Al(CH3)3Cl(ads) on NiAl(100) with Al termination was studied in rev-vdW-DF2 (remark: a bond is so stretched that an adsorbate may be little more than its pieces; some starts fell apart, so it may be short-lived), where its net Bader charge of the adsorbate equals -1.21 e, its ΔΦ (after minus before adsorption) at one adsorbate per 1.0 nm² equals -0.23 eV and its highest harmonic vibrational frequency of the adsorbate equals 3025 cm^-1.
Al(CH3)2 adsorbed on Al-terminated RuAl(100) precovered with 2.5 Me-amd per nm² (1.61 nm² cell, Me-amd: N,N'-dimethylacetamidinate) was studied in rev-vdW-DF2, where its net Bader charge of the adsorbate equals 0.51 e, its adsorption-induced work function shift Δφ equals 0.01 eV and its highest harmonic vibrational frequency of the adsorbate equals 3052 cm^-1.